First-principles data

Compound & Space group & System & Method & Remark & Result & experiment \\
\hline
orthorhombic SnPb$_3$Ge$_4$ & Amm2 & - & PET-MAD-S 1.6 (machine-learned potential) & - & K$_0$ 46 GPa & - \\
awaruite (FeNi$_3$) & - & - & PET-OMat-S (machine-learned potential) & - & Hill-averaged shear modulus G$_H$ 95.16 GPa; polycrystalline Young's modulus (Hill) 238.5 GPa; elastic constant C$_{11}$ 237.9 GPa; elastic constant C$_{12}$ 122.8 GPa; elastic constant C$_{44}$ 133.3 GPa; Poisson's ratio (Hill) 0.253 & C11 = 246 GPa (298 K), C12 = 148 GPa (298 K), C44 = 124 GPa (298 K) \\
fluorite CdF$_2$(111) & Fm$\bar{3}$m & 9.3 Å thick & r²SCAN & - & E$_{surf}$ 0.48 J m⁻² & - \\
In4AlAs2Sb3 & R3m & (11-20) surface, 9.0 Å film & GGA-PBEsol & - & electron affinity (EA) 4.05 eV & - \\
tetragonal RuIr & P4/mmm & - & SevenNet-l3i5 (machine-learned potential) & - & mean atomic volume 14.3 Å³ per atom & - \\
trigonal NbMoS$_2$Se$_2$ & P3m1 & point defect $\mathrm{W_{Mo}}$, sublattice concentration 1/4 & SCAN & doubtful: it includes the strain energy of another functional's geometry & energy of substitution 0.41 eV & - \\
monoclinic Sn$_3$Ge$_8$Si$_3$ & Cm & - & GGA-PBE & - & mean atomic volume 25.5 Å³ per atom & - \\
Hf3TeSe2S3 & - & sheet & HSEsol & - & electron affinity (EA) 4.91 eV & - \\